DFT results

At the transition-state theory on r2SCAN+rVV10 level, bis(cyclopentadienyl)ruthenium adsorbed on clean (111) facet of Pt (surface cell area 1.07 nm²) (remark: crowded by its periodic images; its electronic state is in doubt; the adsorbed molecule has a nearly broken bond) shows an activation energy for molecular desorption from the Arrhenius equation at 250 °C of 2.25 eV, a log10 of the desorption prefactor of the molecularly adsorbed species in s⁻¹ at 250 °C of 18.1, a log10(k_des/s⁻¹) for molecular desorption at 150 °C of -8.8, a log10(k_des/s⁻¹) for molecular desorption at 250 °C of -3.6, a log10(k_des/s⁻¹) for molecular desorption at 350 °C of -0.1 and a log10(k_des/s⁻¹) for molecular desorption at 450 °C of 2.3.
According to transition-state theory on rev-vdW-DF2//r2SCAN+rVV10, MoCl5 adsorbed on a full inhibitor layer of butanal (bound by butanal → C4H7O* + ½ H2; 3.8 per nm²), less one molecule per cell, on clean (0001) facet of Ru (surface cell area 1.57 nm²) (remark: not checked against measurements; the inhibitors move aside, over an unknown barrier; with estimated vibrations) has an activation energy for molecular desorption from the Arrhenius equation at 400 °C of 3.55 eV, a log10(k_des/s⁻¹) for molecular desorption at 250 °C of -15.6, a log10(k_des/s⁻¹) for molecular desorption at 400 °C of -8.0 and a log10(k_des/s⁻¹) for molecular desorption at 550 °C of -3.1.
According to transition-state theory on ωB97M-V//r2SCAN+rVV10, tricarbonyl(trimethylenemethane)ruthenium adsorbed on a full inhibitor layer of 1,2,4-triazole (bound by triazole + OH* → C2H2N3* + H2O; 3.4 per nm²), less one molecule per cell, on amorphous SiO2 with 4.1 OH/nm² (surface cell area 1.45 nm²) (remark: not checked against measurements; one patch of a glass that a learned potential made; the slab has a lower form; with estimated vibrations) has an activation energy for molecular desorption from the Arrhenius equation at 250 °C of 0.58 eV, a log10(k_des/s⁻¹) for molecular desorption at 150 °C of 10.6, a log10(k_des/s⁻¹) for molecular desorption at 250 °C of 12.0 and a log10(k_des/s⁻¹) for molecular desorption at 350 °C of 12.8.
At the transition-state theory on r2SCAN+rVV10 level, TiCl4 adsorbed on bare Co(0001) (0.84 nm² cell) shows an activation energy for molecular desorption from the Arrhenius equation at 250 °C of 2.59 eV, a log10 of the desorption prefactor of the molecularly adsorbed species in s⁻¹ at 250 °C of 17.0, a log10(k_des/s⁻¹) for molecular desorption at 150 °C of -13.9, a log10(k_des/s⁻¹) for molecular desorption at 250 °C of -7.9, a log10(k_des/s⁻¹) for molecular desorption at 350 °C of -4.0 and a log10(k_des/s⁻¹) for molecular desorption at 450 °C of -1.1.
At the transition-state theory on HSE06-D3(BJ)//r2SCAN+rVV10 level, RuO4 adsorbed on fluorine-functionalized amorphous Al2O3 at a coverage of 7.2 F/nm² (surface cell area 1.11 nm²) (remark: not checked against measurements; one patch of a glass that a learned potential made; the slab has a lower form) shows an activation energy for molecular desorption from the Arrhenius equation at 250 °C of 0.80 eV, a log10(k_des/s⁻¹) for molecular desorption at 150 °C of 6.5, a log10(k_des/s⁻¹) for molecular desorption at 250 °C of 8.4, a log10(k_des/s⁻¹) for molecular desorption at 350 °C of 9.6 and a log10(k_des/s⁻¹) for molecular desorption at 450 °C of 10.4.
At the transition-state theory on ωB97M-V//r2SCAN+rVV10 level, HfCl4 adsorbed on a full inhibitor layer of acetylacetone (enol) (bound by Hacac + NH2* → C5H7O2* + NH3; 3.4 per nm²) on amorphous Si3N4 with 4.3×10¹⁴ cm⁻² NH2 and 4.3×10¹⁴ cm⁻² NH (surface cell area 1.16 nm²) (remark: not checked against measurements; one patch of a glass that a learned potential made; the slab has a lower form; with estimated vibrations) shows an activation energy for molecular desorption from the Arrhenius equation at 250 °C of 1.43 eV, a log10(k_des/s⁻¹) for molecular desorption at 150 °C of 1.8, a log10(k_des/s⁻¹) for molecular desorption at 250 °C of 5.0 and a log10(k_des/s⁻¹) for molecular desorption at 350 °C of 7.2.
At the transition-state theory on rev-vdW-DF2//r2SCAN+rVV10 level, methoxo(methyl)bis(methylcyclopentadienyl)hafnium adsorbed on a full inhibitor layer of aniline (bound by aniline → C6H6N* + ½ H2; 2.0 per nm²) on clean (110) facet of W (surface cell area 1.48 nm²) (remark: not checked against measurements; with estimated vibrations) shows an activation energy for molecular desorption from the Arrhenius equation at 250 °C of 0.82 eV, a log10(k_des/s⁻¹) for molecular desorption at 150 °C of 9.0, a log10(k_des/s⁻¹) for molecular desorption at 250 °C of 10.9 and a log10(k_des/s⁻¹) for molecular desorption at 350 °C of 12.1.
According to transition-state theory on optB88-vdW//r2SCAN+rVV10, tricarbonyl(trimethylenemethane)ruthenium adsorbed on a full inhibitor layer of pyrrole (bound by pyrrole → C4H4N* + ½ H2; 3.9 per nm²) on clean TiN(100) surface (surface cell area 1.78 nm²) (remark: not checked against measurements; with estimated vibrations) has an activation energy for molecular desorption from the Arrhenius equation at 250 °C of 1.11 eV, a log10(k_des/s⁻¹) for molecular desorption at 150 °C of 6.0, a log10(k_des/s⁻¹) for molecular desorption at 250 °C of 8.6 and a log10(k_des/s⁻¹) for molecular desorption at 350 °C of 10.3.
According to transition-state theory on r2SCAN+rVV10, HfCl4 adsorbed on a full inhibitor layer of aniline (bound by aniline → C6H6N* + ½ H2; 3.9 per nm²) on clean (100) facet of Cu (surface cell area 1.01 nm²) (remark: not checked against measurements; with estimated vibrations) has an activation energy for molecular desorption from the Arrhenius equation at 250 °C of 0.52 eV, a log10 of the desorption prefactor of the molecularly adsorbed species in s⁻¹ at 250 °C of 16.5, a log10(k_des/s⁻¹) for molecular desorption at 150 °C of 10.2, a log10(k_des/s⁻¹) for molecular desorption at 250 °C of 11.4 and a log10(k_des/s⁻¹) for molecular desorption at 350 °C of 12.2.
At the transition-state theory on rev-vdW-DF2//r2SCAN+rVV10 level, bis(cyclopentadienyl)dimethylhafnium adsorbed on a full inhibitor layer of (dimethylamino)trimethylsilane (bound by SiMe3(NMe2) + H* → SiC3H9* + C2H7N; 2.5 per nm²) on amorphous HfO2 with 6.7 OH/nm² (surface cell area 1.19 nm²) (remark: not checked against measurements; one patch of a glass that a learned potential made; with estimated vibrations) shows an activation energy for molecular desorption from the Arrhenius equation at 250 °C of 0.54 eV, a log10(k_des/s⁻¹) for molecular desorption at 150 °C of 11.3 and a log10(k_des/s⁻¹) for molecular desorption at 250 °C of 12.6.
According to transition-state theory on HSE06-D3(BJ)//r2SCAN+rVV10, dichlorobis(cyclopentadienyl)hafnium adsorbed on hydroxylated monoclinic ZrO2(-111), with 4.5 bridging OH per nm² (1.33 nm² cell) (remark: not checked against measurements; includes a rearrangement of the surface) has an activation energy for molecular desorption from the Arrhenius equation at 250 °C of 1.89 eV, a log10(k_des/s⁻¹) for molecular desorption at 150 °C of -4.3, a log10(k_des/s⁻¹) for molecular desorption at 250 °C of 0.0, a log10(k_des/s⁻¹) for molecular desorption at 350 °C of 2.9 and a log10(k_des/s⁻¹) for molecular desorption at 450 °C of 5.0.
At the transition-state theory on optB88-vdW//r2SCAN+rVV10 level, MoCl5 adsorbed on a full inhibitor layer of C6H6 (bound by C6H6 → C6H5* + ½ H2; 2.6 per nm²), less one molecule per cell, on clean (110) facet of Mo (surface cell area 1.54 nm²) (remark: not checked against measurements; with estimated vibrations) shows an activation energy for molecular desorption from the Arrhenius equation at 400 °C of 5.83 eV, a log10(k_des/s⁻¹) for molecular desorption at 250 °C of -38.1, a log10(k_des/s⁻¹) for molecular desorption at 400 °C of -25.6 and a log10(k_des/s⁻¹) for molecular desorption at 550 °C of -17.6.
At the transition-state theory on r2SCAN+rVV10 level, MoO2Cl2 adsorbed on model native oxide of W: a-WO3, 4.1 OH nm⁻² (surface cell area 1.46 nm²) (remark: not checked against measurements; one patch of a glass that a learned potential made) shows an activation energy for molecular desorption from the Arrhenius equation at 250 °C of 0.65 eV, a log10 of the desorption prefactor of the molecularly adsorbed species in s⁻¹ at 250 °C of 17.0, a log10(k_des/s⁻¹) for molecular desorption at 150 °C of 9.2, a log10(k_des/s⁻¹) for molecular desorption at 250 °C of 10.7, a log10(k_des/s⁻¹) for molecular desorption at 350 °C of 11.7 and a log10(k_des/s⁻¹) for molecular desorption at 450 °C of 12.4.
At the transition-state theory on optB88-vdW//r2SCAN+rVV10 level, bis(ethylcyclopentadienyl)ruthenium adsorbed on a full inhibitor layer of (dimethylamino)trimethylsilane (bound by SiMe3(NMe2) + H* → SiC3H9* + C2H7N; 2.8 per nm²) on native copper oxide modeled as Cu2O(100) with 5.6 bridging OH nm⁻² (surface cell area 1.43 nm²) (remark: not checked against measurements; with estimated vibrations) shows an activation energy for molecular desorption from the Arrhenius equation at 250 °C of 0.80 eV, a log10(k_des/s⁻¹) for molecular desorption at 150 °C of 8.7, a log10(k_des/s⁻¹) for molecular desorption at 250 °C of 10.6 and a log10(k_des/s⁻¹) for molecular desorption at 350 °C of 11.8.